First-principles data

amorphous InGaZnO_x (In/Ga/Zn molar ratio 3/1/2), O atom (neighbours Zn at 1.87 Å (which has 4 O), Ga at 1.97 Å (5 O), In at 2.13 Å (6 O), In at 2.34 Å (7 O)), defect-free, quenched sample 6
functional: r2SCAN
remark: not checked against measurements; a learned potential made the glass
initial-state chemical shift of the O 1s binding energy from its mean in the defect-free film: 0.13 eV

bare W(110), N atom (in C8H23N4Zr; bonded to 2 C and Zr, and to W of the surface; one of 2 alike) of reacted Zr(NMe2)4 (split into C8H23N4Zr (on W) and H (on W)), coverage 0.88 per nm²
functional: r2SCAN+rVV10
remark: other products may be lower
bond length d(N-C): 1.47 Å
bond length d(N-Zr): 2.20 Å
N(adsorbate)-W(surface) bond distance: 2.28 Å
z − z(top heavy atom of the adsorbate-free surface): 2.4 Å

rock-salt titanium nitride in Fm3̄m, pair made of Ag on the Ti site and a Ti monovacancy, in the lowest form on its migration path
functional: r2SCAN
remark: a rival form or path lies close; not checked against measurements
algebraically smallest eigenvalue of P_ij, the elastic dipole tensor (positive if the crystal expands): 4.2 eV
middle principal value of the elastic dipole tensor P_ij (positive = expands the crystal): 6.1 eV
largest principal value of the elastic dipole tensor (positive for lattice expansion): 10.3 eV

amorphous HfO₂ surface bearing 6.7 OH groups per nm², reaction HfI4 → HfI3* + I*, 1.19 nm² cell
functional: r2SCAN+rVV10
remark: one patch of a glass that a learned potential made
d_TS(Hf–O) of the bond formed in the reaction: 2.03 Å
d_TS(I–Hf) of the bond formed in the reaction: 3.23 Å
d_TS(Hf–I) of the bond cleaved in the reaction: 4.05 Å
minimum possible magnitude of the transition state's imaginary frequency: 36 1/cm

neutral Ga atom interacting with a neutral Os atom in vacuum, lowest electronic state found, relative to the separate atoms
functional: scalar-relativistic LDA
remark: not checked against measurements; lacks spin-orbit coupling, which matters here
V(r = 1.6 Å): 7.707 eV
V(r = 1.8 Å): 0.074 eV
V(r = 2 Å): -2.727 eV
V(r = 2.2 Å): -3.520 eV

clean Si-Co-Si trilayer-terminated CoSi₂(111), Cl atom (in CH3Cl2Si; bonded to Si, and to Si of the surface) of reacted SiMeCl3 (split into CH3Cl2Si (on Co and Si) and Cl (on Co and Si)), coverage 0.91 per nm²
functional: RPBE ΔSCF on r2SCAN+rVV10 geometries
remark: its lab check passed, but had no case like this; other products may be lower
Cl 2p3/2 binding energy (referenced to the Fermi level, calibrated to one measured line): 199.01 eV

H loss from CH₃NH₂* to give CH₂NH₂* and H* on the Si-terminated (210) facet of HfSi (axis convention b < c < a)
functional: harmonic transition-state theory on rev-vdW-DF2
remark: this method missed its lab check on barriers
log10(k_f/s⁻¹) at 200 °C: 0.3
log10(k_f/s⁻¹) at 300 °C: 2.4
log10(k_f/s⁻¹) at 400 °C: 3.9
lg(k_rev/s⁻¹) at 300 °C, site-normalised, unit coverages: 8.1
log10 γ at 300 °C, γ = reaction probability per gas-surface collision: -1.6

IrSn₄ in Ccce, r2SCAN structure, axes c < a < b
functional: HSE06
ballistic conductance per unit area across the (001) plane: 0.372 ×10¹⁵ S/m²
ballistic conductance per unit area across the (100) plane: 0.383 ×10¹⁵ S/m²
ballistic conductance per unit area across the (010) plane: 0.303 ×10¹⁵ S/m²
ballistic conductance per unit area across the (110) plane: 0.387 ×10¹⁵ S/m²
ballistic conductance per unit area across the (101) plane: 0.400 ×10¹⁵ S/m²
ballistic conductance per unit area across the (011) plane: 0.382 ×10¹⁵ S/m²

substitutional Ti on Ru sites at the Σ3 (111)[11̄0] STGB in CsCl-structured RuAl, 3.24 solute atoms per nm²
functional: LAK + Landauer transport
remark: the same calculation in r2SCAN missed its lab check on pure metals' clean boundaries; may not be converged
Δγ_GB (specific resistance change from the clean GB): 0.82 fΩ m²
areal resistance: 2.35 fΩ m²
mean electron reflectivity: 76.6 %
Landauer conductance per unit area: 0.3255 ×10¹⁵ S/m²

HN(CH₃)₂ bound to the (001) face of β-Mo₂N terminated by both molybdenum and nitrogen
functional: RPBE//rev-vdW-DF2
remark: the same calculation in rev-vdW-DF2 missed its lab check on binding energies
ΔG of adsorption at 200 °C and a pressure of 10 Pa, harmonic adsorbate model: 0.77 eV
ΔG of adsorption at 300 °C and a pressure of 10 Pa, harmonic adsorbate model: 1.03 eV
ΔG of adsorption at 400 °C and a pressure of 10 Pa, harmonic adsorbate model: 1.28 eV

the gas-phase dissociation FeF(CO)3⁻ → Fe(CO)3⁻ + F
functional: ωB97M-V//ωB97X-D3(BJ)
remark: not checked against measurements; far from the other functionals; spin-contaminated; a ground state's spin is unsure
fragmentation energy at 0 K: 5.38 eV

dissociative electron attachment to gas-phase CuBr producing Cu⁻ and Br
functional: CCSD(T)//ωB97X-D3(BJ)
remark: not checked against measurements; includes a large, rough spin-orbit shift
thermodynamic threshold energy at 0 K: 2.04 eV

amorphous Al2O3 with 7.2 OH per nm², reaction O-H* + MoCl5 → O-MoCl4* + HCl at a full inhibitor layer of butyltrihydroxysilane (bound by Si(nBu)(OH)3 + OH* → SiC4H11O3* + H2O; 3.6 per nm²), less one molecule per cell,, 1.11 nm² cell
functional: rev-vdW-DF2//r2SCAN+rVV10
remark: not checked against measurements; an unconfirmed saddle; one patch of a glass that a learned potential made; the reference layer relaxed to a lower form; the slab has a lower form
transition-state energy relative to the separated reactants: -0.82 eV
activation barrier relative to the adsorbed state: 0.23 eV
E_TS(inhibited) − E_TS(uninhibited), each at its best site: 0.19 eV

TiBr₄ adsorption complex on clean Ru(0001), coverage 0.99 per nm², intact
functional: rev-vdW-DF2
remark: the same calculation in r2SCAN+rVV10 missed its lab check; partly dissociated, with a bond stretched by over 18%
adsorption energy (negative if bound): -3.90 eV

rutile tin dioxide, Na on the Sn site, charge -3, no free-carrier scattering, 1e20 defects/cm³
functional: r2SCAN + T-matrix and Boltzmann transport
remark: this method missed its lab check on dopants that give free carriers; the change in the bonds probably reaches beyond the atoms calculated
avg. phonon-defect scattering rate (ΔM only, f = 1.5 THz): 0.46 ns⁻¹
avg. phonon-defect scattering rate (ΔM only, f = 2 THz): 1.5 ns⁻¹
avg. phonon-defect scattering rate (ΔM only, f = 3 THz): 7.9 ns⁻¹
avg. phonon-defect scattering rate (ΔM only, f = 4 THz): 28 ns⁻¹
avg. phonon-defect scattering rate (ΔM only, f = 6 THz): 60 ns⁻¹
avg. phonon-defect scattering rate (ΔM only, f = 8 THz): 39 ns⁻¹

InGaZnO₄ (IGZO) in P2/m, pair made of W on the In site and a Zn monovacancy, Ga and Zn ordered in rows, charge +2, spin 1/2, on the In site with 6 O at a mean 2.19 Å, about C1 symmetry, nucleus: In with 6 O at 2.13 to 2.29 Å, 3.27 Å from the atom with the most spin
functional: HSE06
remark: not fully relaxed; the isotropic part lacks core polarization
Fermi contact hyperfine parameter a of ¹¹⁵In: -12.1 MHz
axial hyperfine parameter b for indium-115 (with A∥ = a + 2b): -0.17 MHz

Mo(110) with half a monolayer of O adsorbed at three-fold hollows in a (2×1) pattern, C atom (bonded to 3 H and Ga; one of 2 alike) of intact adsorbed GaMe3, coverage 0.89 per nm²
functional: PBEsol ΔSCF on r2SCAN+rVV10 geometries
remark: its lab check passed, but had no case like this; at best metastable, as a reacted form is lower
C 1s binding energy (referenced to the Fermi level, calibrated to one measured line): 283.45 eV

MoSi₂ (molybdenum disilicide) in I4/mmm, C11b structure, in compression along [100], other stresses relaxed
functional: r2SCAN
remark: past the first instability in r2SCAN
lateral strain normal to both the load axis and [010] at 12% axial compression: 2.4 %
lateral strain normal to both the load axis and [010] at 14% axial compression: 3.1 %
lateral strain normal to both the load axis and [010] at 15.1% axial compression: 3.6 %
lateral strain normal to both the load axis and [010] at 16% axial compression: 4.0 %
lateral strain normal to both the load axis and [010] at 16.2% axial compression: 1.7 %
lateral strain normal to both the load axis and [010] at 16.5% axial compression: 1.5 %

α-cristobalite SiO₂(101) slab terminated by 4.9 single Si–OH groups per nm² of surface, etch step (*CH2)SiF2(CH3) + H2O(g) → *CH3 + SiF2(CH3)(OH)(g) (H2O breaking the last Si-C back bond), 1.63 nm² cell
functional: RPBE//r2SCAN+rVV10
remark: r2SCAN+rVV10 missed its lab check on barriers
E_a (from the adsorbed state): 2.40 eV
transition-state energy relative to the separated reactants: 2.08 eV
energy barrier for the back reaction from the adsorbed product complex: 2.89 eV

interstitial N₂ in amorphous Ga-Zn-O (Ga:Zn = 2:1), at a site beside a void where it rests at charge 0 as an N2 molecule, with N bonded to no metal, and N bonded to Zn at 2.50 Å, Fermi level at the conduction band minimum, against N2 gas
functional: HSE06
remark: a learned potential made the glass; not checked against measurements; without dispersion; one site in one model
formation energy of the defect in the 0 charge state: 1.08 eV

WRh₃ in P6₃/mmc, r2SCAN structure
functional: r2SCAN + Boltzmann transport with a constant mean free path
remark: this method missed its lab check
single-band carrier concentration at 295 K from the absolute value of the mean R_H: 5.47 ×10²² cm⁻³
Hall mobility μ_H at 295 K per nanometer of mean free path: 1.12 cm²/Vs

BFCl + F⁻ channel of DEA to gaseous BF₂Cl
functional: PBE0-D3(BJ)//ωB97X-D3(BJ)
remark: not checked against measurements
thermodynamic threshold energy at 0 K: 3.81 eV

one adsorbed Ir atom at a B-type step (triangular microfacet) of Ir(111) with an alternating Ir–Mn step edge
functional: RPBE
remark: the same calculation in r2SCAN+rVV10 missed its lab check on metal adatoms; the adatom is metastable, as it's lower once it enters or rearranges the surface; the added element's arrangement is assumed
step-foot adsorption energy, E_ads = E(slab+atom) − E(slab) − E(atom): -5.597 eV

gas-phase oxidative addition WCp2 + CH3OH → WH(CH3O)Cp2
functional: ωB97X-D3(BJ)
Hirshfeld charge at the W center of the product: 0.33 e